DFT results

calcium platinum oxide (Ca2PtO4) (Pbam), (010) facet, O-terminated, with Pt beneath, from the bulk band edges
functional: HSE
IP: 6.76 eV

CuGa2AsSe2 (I-4m2), vanadium-on-copper substitution
functional: r²SCAN with HSE06 band edges
remark: further charges may be stable
emission linewidth at 300 K for electron capture by the +2 charge state: 0.27 eV

(101) CaMg3SiN4 surface (I41/a), Mg-terminated, with Mg (out of MgN), MgN, N (out of MgN) and CaMg beneath
functional: r²SCAN
surface energy: 1.70 J/m2

cubic ZnIn2S4, lithium-on-zinc substitution
functional: HSE
(3+/−) defect level above the top of the valence band: 0.61 eV
(3+/−) defect level below the bottom of the conduction band: 1.75 eV

lead zirconium titanium oxide (Pb2ZrTiO6) (R3m), cobalt interstitial
functional: r²SCAN with HSE06 band edges
remark: further charges may be stable
number of unpaired electrons (q = +4): 3
number of unpaired electrons (q = +3): 2
number of unpaired electrons (q = +2): 1

LaYZn2As2O2 (P4mm), Mg on La's site
functional: HSE
(0/−) defect level above the top of the valence band: 0.01 eV
(0/−) defect level below the bottom of the conduction band: 1.56 eV

wurtzite-derived Zn3WN4
functional: r²SCAN
shortest W–N bond length: 1.86 Å
shortest Zn–N bond length: 2.02 Å

strontium gadolinium oxide (Sr2GdO4) (Pbam), (101) facet, O-terminated, with O and Sr beneath
functional: r²SCAN
change in distance of the outermost O atoms from the slab midplane on relaxation: -0.53 Å

monoclinic ZrO2, calcium-chlorine pair (Ca_Zr–Cl_O)
functional: r²SCAN
remark: the host may rearrange around Ca_Zr–Cl_O(+1)
(+/−) defect level above the top of the valence band: 0.47 eV

(100) tetragonal perovskite TiSnO3 surface, SnO-terminated, with TiO2 beneath, from the bulk band edges
functional: r²SCAN
electron affinity (EA): 3.44 eV

magnesium mercury sulfide (MgHgS2) (P3m1), neutral vacant mercury site, mercury-rich environment
functional: r²SCAN
formation enthalpy: 2.54 eV

rubidium platinum chloride (Rb2PtCl6) (Fm-3m), vacant chlorine site
functional: r²SCAN+rVV10 with HSE06 band edges
emission linewidth at 300 K for electron capture by the +1 charge state: 0.46 eV

(11-20) RhTe6Br3 surface (R-3c), Br-terminated, with Te2Br2 beneath, from the bulk band edges
functional: HSE
electron affinity (EA): 4.66 eV

Ba3Pt4Al4 intermetallic (Cmcm), (001) facet, Pt-terminated, with 2 Ba beneath
functional: r²SCAN
WF: 2.34 eV

(001) Y2Si4CN6 surface (P21/c), terminated by a half layer of N, with N beneath, from the bulk band edges
functional: r²SCAN
IP: 5.33 eV

ScPSe2S2 (P-1)
functional: r²SCAN+rVV10
ΔE_hull: 5 meV atom⁻¹
atomization energy per atom: 4.20 eV per atom
calculated density: 3.44 g/cm³

LaAgOS (P4/nmm), Ag vacancy, in the growth that favours it most
functional: r²SCAN with HSE06 band edges
remark: The perfect crystal gains by a distortion that a defect or a carrier set off in another calculation, so it is probably unstable at 0 K, and these numbers are for the undistorted form
E_form (E_F at midgap): -0.29 eV

La2NiTiO6 (P21/c), neutral La vacancy, La-rich
functional: r²SCAN+U
formation enthalpy: 11.75 eV

(100) double perovskite Ba2NiWO6 surface, terminated by a half layer of Ba, with O beneath
functional: r²SCAN+U
surface energy: 1.24 J/m2

Ba(BF4)(PF6) (P-62m), (11-20) facet, terminated by 2 F, with BF2 and 2 F beneath, from the bulk band edges
functional: r²SCAN
electron affinity (EA): 2.68 eV

SiP (P-3m1)
functional: r²SCAN+rVV10
electron affinity E_EA of the free-standing monolayer: 4.17 eV
single-layer thickness (outermost atoms, center to center): 4.32 Å
layer strain upon isolation from the bulk: -0.2 %
layer-to-layer distance in the crystal: 7.69 Å
minimum interatomic separation between neighbouring layers: 3.95 Å

niobium iron germanide (NbFeGe) (Amm2), (010) facet, NbFeGe-terminated, with Fe beneath
functional: r²SCAN
WF: 4.32 eV

BaGa2Si2O8 (C2/c), P on Si's site, site 8f at 0.08 0.36 0.52
functional: r²SCAN with HSE06 band edges
number of unpaired electrons (q = +1): 0.00
number of unpaired electrons (q = 0): 1
number of unpaired electrons (q = -1): 0.00

Pd4S0.75Se0.25 (P-421c), random alloy
functional: r²SCAN
E_f: -0.20 eV per atom

stibioclaudetite (SbAsO3) (P21/c), Ge on As's site
functional: r²SCAN+rVV10 with HSE06 band edges
remark: further charges may be stable
ZPL of the conduction-band-to-defect transition (initial charge state 0): 2.72 eV
reorganization energy for electron capture by the q = 0 defect: 0.86 eV
mean phonon energy E_ph for capture of an electron by the 0 charge state: 64 meV
lower bound on the Huang–Rhys factor S for electron capture in charge state 0: 13.6
classical electron capture barrier ΔE_b (initial charge 0): 1.00 eV
E_em (radiative e⁻ capture, initial charge 0): 1.86 eV

magnesium cadmium selenide (Mg2CdSe3) (Cc), (010) facet, MgCdSe2-terminated, with Mg2Se2 beneath
functional: r²SCAN+rVV10
surface energy: 0.57 J/m2

K2CoCl4 (P21/c), (010) surface, ending in Cl over KCl
functional: r²SCAN+U+rVV10
sphere-integrated magnetic moment of the topmost cobalt atoms: 2.57 μB

V3Sn intermetallic (Cmcm), (001) facet, V3Sn-terminated, with V3Sn beneath
functional: r²SCAN
tensile surface stress τ averaged over in-plane directions: 1.5 N/m

(010) Na3GeTe3 surface (P21/c), Na-terminated, with Te beneath
functional: r²SCAN+rVV10
change in distance of the outermost Na atoms from the slab midplane on relaxation: -0.49 Å

6H-ZnS, vacant zinc site, 2b site (1/3, 2/3, 0.83)
functional: r²SCAN with HSE06 band edges
remark: further charges may be stable
ZPL of the conduction-band-to-defect transition (initial charge state -1): 2.18 eV
reorganization energy for electron capture by the q = -1 defect: 0.39 eV
mean phonon energy E_ph for capture of an electron by the -1 charge state: 27 meV
lower bound on the Huang–Rhys factor S for electron capture in charge state -1: 14.2
classical electron capture barrier ΔE_b (initial charge -1): 2.05 eV
E_em (radiative e⁻ capture, initial charge -1): 1.79 eV

SrAgGa intermetallic (P-6m2), (10-10) facet, terminated by a half layer of Sr, with Ga beneath
functional: r²SCAN
WF: 2.17 eV

heideite (FeTi2S4), (100) facet, terminated by a half layer of Fe, with S beneath
functional: r²SCAN
surface energy: 0.67 J/m2